DFT results

Pb$_{2}$SeTe (R-3m)
functional: DFT-PBEsol
mass density: 8.413 g cm⁻³
mean nearest-neighbour distance: 3.096 angstrom
lattice parameter a: 4.426 angstrom
unit-cell edge length c: 21.68 angstrom
avg. NN distance at the Pb site (6 neighbors): 3.131 angstrom

PtRuGeSi (P21)
functional: DFT-PBE
mass density: 11.44 g cm⁻³
mean nearest-neighbour distance: 2.534 angstrom
lattice parameter a: 4.811 angstrom
unit-cell parameter b: 4.846 angstrom
unit-cell edge length c: 4.950 angstrom
conventional unit-cell parameter β: 92.95 degrees

ScYAl$_{4}$N$_{6}$ (Cm)
functional: DFT-PBEsol
mass density: 3.777 g cm⁻³
mean nearest-neighbour distance: 1.935 angstrom
lattice parameter a: 5.704 angstrom
unit-cell parameter b: 9.960 angstrom
unit-cell edge length c: 5.043 angstrom
conventional unit-cell parameter β: 90.10 degrees

Ag2ClBr (P4/mmm)
functional: DFT-PBE
mass density: 5.839 g cm⁻³
mean nearest-neighbour distance: 2.852 angstrom

SiC (P6$_{3}$/mmc)
functional: DFT-PBEsol
mass density: 3.983 g cm⁻³
mean nearest-neighbour distance: 2.029 angstrom
lattice parameter a: 2.854 angstrom
unit-cell edge length c: 4.738 angstrom
minimum Si–neighbor distance d$_{min}$: 2.029 angstrom
measured: SiC (phase not stated): density 3.21 g/cm³ (pore-free)

hcp Cd (P63/mmc)
functional: DFT-PBE
mass density: 8.180 g cm⁻³
mean nearest-neighbour distance: 3.068 angstrom
lattice parameter a: 3.068 angstrom
unit-cell edge length c: 5.597 angstrom
avg. NN distance at the Cd site (12 neighbors): 3.190 angstrom
measured: density 8.65 g/cm³ (distorted hexagonal), a = 2.98 Å

InScO$_{3}$ (Pm-3m)
functional: DFT-r2SCAN
mass density: 5.303 g cm⁻³
mean nearest-neighbour distance: 2.178 angstrom
lattice parameter a: 4.022 angstrom
avg. NN distance at the Sc site (6 neighbors): 2.011 angstrom

Sn2Ge3Se5 (C2/m)
functional: DFT-PBE
mass density: 5.726 g cm⁻³
mean nearest-neighbour distance: 2.827 angstrom
lattice parameter a: 13.71 angstrom
unit-cell parameter b: 4.106 angstrom
unit-cell edge length c: 10.05 angstrom
conventional unit-cell parameter β: 119.4 degrees

GaAl$_{2}$As$_{3}$ (I-4m2)
functional: DFT-PBEsol
mass density: 4.218 g cm⁻³
mean nearest-neighbour distance: 2.458 angstrom
lattice parameter a: 4.017 angstrom
unit-cell edge length c: 17.01 angstrom
avg. NN distance at the As site (4 neighbors): 2.458 angstrom

KLaZr$_{2}$O$_{6}$ (Pmm2)
functional: DFT-PBEsol
mass density: 5.407 g cm⁻³
mean nearest-neighbour distance: 2.177 angstrom
lattice parameter a: 4.091 angstrom
unit-cell parameter b: 8.295 angstrom
unit-cell edge length c: 4.131 angstrom
avg. NN distance at the Zr site (6 neighbors): 2.078 angstrom

WSSe (P-6m2)
functional: PBE+D3(BJ)
remark: doubtful
mass density: 8.781 g cm⁻³

CuMgO₂ (P4mm, tetragonal)
functional: rev-vdW-DF2
mass density: 3.798 g cm⁻³
mean nearest-neighbour distance: 1.965 angstrom
lattice parameter a: 3.897 angstrom
unit-cell edge length c: 10.35 angstrom
avg. NN distance at the Cu site (4 neighbors): 1.965 angstrom

Co$_{2}$Pt$_{3}$Al$_{5}$ (Cmmm)
functional: DFT-PBEsol
mass density: 10.54 g cm⁻³
mean nearest-neighbour distance: 2.511 angstrom
lattice parameter a: 4.152 angstrom
unit-cell parameter b: 20.71 angstrom
unit-cell edge length c: 3.072 angstrom
avg. NN distance at the Pt site (8 neighbors): 2.619 angstrom

face-centered cubic Cu
functional: DFT-PBE
mass density: 8.874 g cm⁻³
mean nearest-neighbour distance: 2.562 angstrom
lattice parameter a: 3.623 angstrom
avg. NN distance at the Cu site (12 neighbors): 2.562 angstrom
measured: density 8900 kg/m³ (300 K), a = 3.6 Å (fcc, 298 K)

rocksalt SnTe (Fm-3m)
functional: DFT-r2SCAN
mass density: 6.329 g cm⁻³
mean nearest-neighbour distance: 3.185 angstrom
lattice parameter a: 6.370 angstrom
avg. NN distance at the Sn site (6 neighbors): 3.185 angstrom
measured: density 6.51 g/cm³ (NaCl structure), a = 6.319 Å (NaCl type, 300 K)

Pb$_{4}$HgS$_{5}$ (I-4m2)
functional: DFT-PBE
mass density: 5.726 g cm⁻³
mean nearest-neighbour distance: 2.798 angstrom
lattice parameter a: 4.562 angstrom
unit-cell edge length c: 33.15 angstrom
avg. NN distance at the Pb site (4 neighbors): 2.869 angstrom

MnFeIn4O8 (F-43m), -1% biaxial strain in the (001) plane
functional: DFT-PBEsol
remark: not the ground state
mass density: 6.434 g cm⁻³
mean nearest-neighbour distance: 2.073 angstrom
shortest bond length from Fe to its first coordination sphere: 2.014 angstrom
maximum first-shell bond length around iron: 2.014 angstrom
ε$_{⊥}$ (normal to the (001) plane): 1.197 %

LiW2O4 (Fd-3m)
functional: DFT-PBEsol
mass density: 10.19 g cm⁻³
mean nearest-neighbour distance: 1.869 angstrom
lattice parameter a: 8.300 angstrom
avg. NN distance at the W site (6 neighbors): 2.083 angstrom

HfNbC$_{2}$ (P4/mmm)
functional: DFT-PBEsol
mass density: 10.61 g cm⁻³
mean nearest-neighbour distance: 2.257 angstrom
lattice parameter a: 3.200 angstrom
unit-cell edge length c: 4.514 angstrom
avg. NN distance at the Hf site (6 neighbors): 2.261 angstrom

SbVSe$_{4}$ (P3m1)
functional: PBE+D3(BJ)
mass density: 5.948 g cm⁻³
mean nearest-neighbour distance: 2.636 angstrom
lattice parameter a: 3.623 angstrom
unit-cell edge length c: 11.99 angstrom
avg. NN distance at the Sb site (6 neighbors): 2.732 angstrom

Y$_{6}$ZnInC$_{2}$ (P4/mmm)
functional: DFT-PBEsol
mass density: 5.382 g cm⁻³
mean nearest-neighbour distance: 2.622 angstrom
lattice parameter a: 4.842 angstrom
unit-cell edge length c: 9.709 angstrom
avg. NN distance at the Y site (2 neighbors): 2.423 angstrom

Ge$_{2}$HfN$_{4}$ (P2$_{1}$/m)
functional: DFT-PBEsol
mass density: 6.626 g cm⁻³
mean nearest-neighbour distance: 1.875 angstrom
lattice parameter a: 8.035 angstrom
unit-cell parameter b: 3.183 angstrom
unit-cell edge length c: 8.216 angstrom
conventional unit-cell parameter β: 115.1 degrees

Sc$_{2}$Ti$_{2}$O$_{7}$ (Fd-3m)
functional: DFT-PBEsol
mass density: 4.240 g cm⁻³

SnSi$_{5}$ (P3m1)
functional: DFT-PBE
mass density: 3.157 g cm⁻³
mean nearest-neighbour distance: 2.400 angstrom
lattice parameter a: 3.999 angstrom
unit-cell edge length c: 9.843 angstrom
avg. NN distance at the Sn site (4 neighbors): 2.549 angstrom

Ba₂InNd (Fm-3m, cubic)
functional: DFT-PBE
mass density: 5.348 g cm⁻³
mean nearest-neighbour distance: 3.775 angstrom
lattice parameter a: 8.719 angstrom
avg. NN distance at the Ba site (8 neighbors): 3.775 angstrom

Be$_{5}$Sc (P6/mmm)
functional: DFT-PBEsol
mass density: 2.433 g cm⁻³
mean nearest-neighbour distance: 2.252 angstrom
lattice parameter a: 4.495 angstrom
unit-cell edge length c: 3.512 angstrom
avg. NN distance at the Sc site (18 neighbors): 2.766 angstrom
measured: density 2.381 g/cm³ (X-ray density), a = 4.55, c = 3.5 Å (CaCu5 type)

CdMgTe$_{2}$ (P3m1)
functional: DFT-r2SCAN
mass density: 4.715 g cm⁻³
mean nearest-neighbour distance: 2.810 angstrom
lattice parameter a: 4.604 angstrom
unit-cell edge length c: 7.519 angstrom
avg. NN distance at the Mg site (4 neighbors): 2.801 angstrom

IrAl$_{3}$ (Pm-3m)
functional: DFT-PBEsol
mass density: 7.981 g cm⁻³
mean nearest-neighbour distance: 2.719 angstrom
lattice parameter a: 3.845 angstrom
minimum Ir–neighbor distance d$_{min}$: 2.719 angstrom

CSi$_{5}$ (Imm2)
functional: DFT-PBE
mass density: 2.552 g cm⁻³
mean nearest-neighbour distance: 2.071 angstrom
lattice parameter a: 3.569 angstrom
unit-cell parameter b: 10.86 angstrom
unit-cell edge length c: 5.117 angstrom
avg. NN distance at the C site (4 neighbors): 1.982 angstrom

Sr$_{2}$ScTaO$_{6}$ (Pmm2)
functional: DFT-PBE
mass density: 6.035 g cm⁻³
mean nearest-neighbour distance: 2.134 angstrom
lattice parameter a: 4.069 angstrom
unit-cell parameter b: 8.229 angstrom
unit-cell edge length c: 4.085 angstrom
avg. NN distance at the Sr site (12 neighbors): 2.903 angstrom

PtAu (R-3m)
functional: DFT-PBEsol
mass density: 20.23 g cm⁻³
mean nearest-neighbour distance: 2.818 angstrom
lattice parameter a: 2.818 angstrom
avg. NN distance at the Au site (12 neighbors): 2.834 angstrom

skutterudite-type NiSb$_{3}$
functional: DFT-PBEsol
mass density: 7.450 g cm⁻³
mean nearest-neighbour distance: 2.547 angstrom
lattice parameter a: 9.110 angstrom
avg. NN distance at the Sb site (4 neighbors): 2.744 angstrom